We ran r²SCAN on AmGaO6Te in P-31c, no. 163 and found that its field gradient Vzz (Ga) is 1.75 ×10²¹ V/m², its field gradient's asymmetry (Ga) is 0.19, its quadrupole coupling size (Ga) is 7.25 MHz, its highest NQR line (Ga) is 3.65 MHz, its field gradient Vzz (Te) is 2.16 ×10²¹ V/m² and its field gradient's asymmetry (Te) is 0.21.
When Ba3AgI2 in C2/m is calculated with r²SCAN+rVV10, the volume is 42 Å³/atom.
We ran r²SCAN on CaCeF8Li2 in I-4, no. 82 and found that its shear modulus is 27.5 GPa, its Young's modulus is 73.3 GPa, its Poisson ratio is 0.33, its density is 3.90 g/cm³, its hydrostatic bulk modulus is 73.3 GPa and its universal anisotropy index is 0.96.
When BeCsTe3V in P21/m, no. 11 is calculated with r²SCAN+rVV10, the net moment is 0.3 μB/atom.